Simulation summary

We ran r2SCAN+rVV10 on 75.8TiO2–24.2Al2O3 glass (mol%) (remark: a learned potential made the glass) and found that its harmonic c_V at 100 K is 0.228 J/(g K), its harmonic c_V at 150 K is 0.388 J/(g K), its harmonic c_V at 200 K is 0.523 J/(g K), its harmonic c_V at 250 K is 0.628 J/(g K), its harmonic c_V at 300 K is 0.708 J/(g K) and its harmonic c_V at 400 K is 0.814 J/(g K). We ran r2SCAN+rVV10 on Si12Se88 glass (remark: a learned potential made the glass; its conductivities tend to be high) and found that its glass-limit thermal conductivity at 300 K from Cahill's formula is 0.23 W/(m K), its high-T Cahill-Watson-Pohl minimum thermal conductivity is 0.23 W/(m K), its longitudinal wave velocity is 2.01 km/s and its S-wave velocity is 1.07 km/s. We ran a learned potential on amorphous Si52La35Y13 oxynitride with 6% N and found that its density (d) is 4.356 g/cc, its total atomic number density is 69.710 atoms/nm³ and its average cation coordination number is 5.500. When Si90O10 glass (2.385 g/cc) is calculated with r2SCAN+rVV10 (remark: a learned potential made the glass), the harmonic c_V at 500 K is 0.840 J/(g K) and the harmonic c_V at 600 K is 0.864 J/(g K). When 34.2In2O3–36.2SiO2–29.5GeO2 glass (mol%) is calculated with r2SCAN+rVV10 (remark: a learned potential made the glass), the glass-limit thermal conductivity at 300 K from Cahill's formula is 0.91 W/(m K), the high-T Cahill-Watson-Pohl minimum thermal conductivity is 1.0 W/(m K), the longitudinal wave velocity is 4.94 km/s and the S-wave velocity is 2.56 km/s. When 66.7SnO2–21.2Ga2O3–12.1ZnO glass (mol%) is calculated with r2SCAN with HSE06's shift (remark: a learned potential made the glass), the n(633 nm) is 2.025. When glassy Al90Y10 is calculated with r2SCAN (remark: a learned potential made the glass; some cells are partly ordered), the harmonic c_V at 500 K is 0.725 J/(g K) and the harmonic c_V at 600 K is 0.733 J/(g K). We ran r2SCAN+rVV10 on amorphous Al78Ca14Sr8 oxynitride with 37% N (remark: a learned potential made the glass) and found that its mass per unit volume is 3.196 g/cc, its modulus of elasticity in tension is 146.476 GPa, its average cation coordination number is 4.632, its average bond length is 2.042 Å and its formation energy is -2.509 eV per atom. We ran r2SCAN+rVV10 on Sb23Te77 glass (remark: a learned potential made the glass) and found that its volumetric mass density is 5.89 g/cc. When Si0.44Y0.31Sc0.25O1.23N0.327 glass is calculated with HSE06 (remark: a learned potential made the glass), the theoretical band gap (tail states included) is 4.511 eV. When W on Ta's site in amorphous Ta2O5 is calculated with HSE06 (remark: this method failed its lab check; a learned potential made the glass), the std. dev. of the +1/0 charge transition level (above VBM, over sites) is 0.24 eV, the std. dev. of the 0/-1 charge transition level (above VBM, over sites) is 0.26 eV and the std. dev. of the -1/-2 charge transition level (above VBM, over sites) is 0.25 eV. When Hf0.5La0.39Al0.11O1.43N0.214 glass is calculated with r2SCAN+rVV10 (remark: a learned potential made the glass), the Born effective charge averaged over Al atoms is 2.81 e, the Born effective charge averaged over Hf atoms is 4.68 e, the Born effective charge averaged over La atoms is 4.19 e, the Born effective charge averaged over N atoms is -3.07 e and the Born effective charge averaged over O atoms is -2.53 e. We ran r2SCAN with HSE06's shift on Al0.5Si0.5O0.912N0.559 glass (remark: a learned potential made the glass) and found that its theoretical Tauc gap is 5.010 eV and its n(633 nm) is 1.776. When 65.9ZnO–13.6In2O3–13.6GeO2–6.8SnO2 glass (mol%) is calculated with r2SCAN+rVV10 (remark: a learned potential made the glass), the mass per unit volume is 5.879 g/cc, the modulus of elasticity in tension is 96.252 GPa, the average cation coordination number is 4.665, the average bond length is 2.019 Å and the formation energy is -1.661 eV per atom. We ran r2SCAN with HSE06's shift on Ge16Sb13Te42Se29 glass (remark: a learned potential made the glass; this method failed a lab check: Tauc gap, between like materials) and found that its theoretical Tauc gap is 0.928 eV. We ran r2SCAN+rVV10 on Ge47S32Se21 glass (remark: a learned potential made the glass) and found that its Born effective charge averaged over Ge atoms is 2.14 e, its Born effective charge averaged over S atoms is -2.00 e and its Born effective charge averaged over Se atoms is -1.80 e. We ran r2SCAN+rVV10 on 79.8HfO2–6.7Ta2O5–5.6Al2O3–7.9ZrO2 glass (mol%) (remark: a learned potential made the glass) and found that its Born effective charge averaged over Al atoms is 3.17 e, its Born effective charge averaged over Hf atoms is 5.01 e, its Born effective charge averaged over O atoms is -2.44 e, its Born effective charge averaged over Ta atoms is 5.76 e and its Born effective charge averaged over Zr atoms is 5.11 e. We ran r2SCAN+rVV10 on Si0.63Y0.37O1.064N0.501 glass (remark: a learned potential made the glass; this method failed its lab check; its conductivities tend to be low) and found that its vibrational thermal conductivity at 100 K in the Allen–Feldman model is 0.391 W/(m K), its vibrational thermal conductivity at 150 K in the Allen–Feldman model is 0.547 W/(m K), its vibrational thermal conductivity at 200 K in the Allen–Feldman model is 0.657 W/(m K), its vibrational thermal conductivity at 250 K in the Allen–Feldman model is 0.738 W/(m K), its vibrational thermal conductivity at 400 K in the Allen–Feldman model is 0.881 W/(m K) and its vibrational thermal conductivity at 500 K in the Allen–Feldman model is 0.931 W/(m K). When 58.2SnO2–36ZnO–5.8Ga2O3 glass (mol%) is calculated with r2SCAN with HSE06's shift (remark: a learned potential made the glass), the n(633 nm) is 2.057. We ran r2SCAN on amorphous In47Zn30W14Sn9 oxide (remark: a learned potential made the glass) and found that its ε(0) is 17.240. When vanadium substituting for Te in Te33.33O66.67 glass (mean over sites) is calculated with HSE06 (remark: this method failed its lab check; a learned potential made the glass; only 2 of 6 sites gave a value), the effective Hubbard U in charge state -1 is 0.90 eV. We ran HSE06 on amorphous Al54Si46 oxynitride with 36% N (remark: a learned potential made the glass) and found that its theoretical band gap (tail states included) is 4.291 eV. When amorphous La40Zr31Ti29 oxide is calculated with r2SCAN+rVV10 (remark: a learned potential made the glass), the harmonic c_V at 100 K is 0.184 J/(g K), the harmonic c_V at 150 K is 0.276 J/(g K), the harmonic c_V at 200 K is 0.345 J/(g K), the harmonic c_V at 250 K is 0.395 J/(g K), the harmonic c_V at 300 K is 0.431 J/(g K) and the harmonic c_V at 400 K is 0.475 J/(g K). We ran r2SCAN+rVV10 on 45MgO–31HfO2–24ZrO2 glass (mol%) (remark: a learned potential made the glass) and found that its optical dielectric constant is 3.90 and its static permittivity ε_s is 19.8.